DFT results

With GGA-PBEsol, we obtain for LuGaO3 (R3c, No. 161) an electron band mass of 0.36 mₑ.

Calculations on ordered Ta0.5Nb0.5C (P-6, No. 174) with r2SCAN meta-GGA yield a ΔH_f of -0.21 eV/atom.

With GGA-PBE, we obtain for PbZrO2Se (P4/mmm) (at 7.5 GPa) a V/N of 18.2 Å³/atom.

With PET-MAD-S 1.6 (machine-learned potential), we obtain for Al3Ga2N2As3 (R3m, No. 160) an arithmetic mean of the Voigt and Reuss shear moduli of 47.61 GPa, a Hill-averaged Young's modulus of 122.4 GPa, a single-crystal elastic constant C11 of 148.2 GPa, a single-crystal elastic constant C12 of 63.61 GPa, a single-crystal elastic constant C13 of 54.99 GPa and a single-crystal elastic constant C33 of 218.6 GPa.

With GGA-PBE, we obtain for ordered Na0.5Li0.5Te (P63/mmc, No. 194) a V/N of 28.8 Å³/atom.

Calculations on carbon (R-3m, No. 166) (under uniaxial strain of -0.5% in the [1-100] direction) with vdW-DF2 yield an E_strained − E_unstrained of 0.672 meV/atom and a σ_uniaxial (tensile > 0) of -4.750 GPa.

Calculations on ZnMnOS (P3m1, No. 156) (under uniaxial strain of -2.25% in the [0001] direction) with HSE03 yield a net magnetic moment μ of 1.25 μB/atom.

Calculations on cubic cesium tin bromide (Pm-3m, No. 221) (under uniaxial strain of +2% in the [110] direction) with GGA-PBE yield a volumetric mass density of 3.929 g/cm3, an average distance from each atom to its closest neighbor of 3.192 Å, a shortest Cs–neighbor distance in the first coordination shell of 4.125 Å, a longest Cs–neighbour distance in the first coordination sphere of 4.263 Å and a mean strain normal to the load axis of -0.703 %.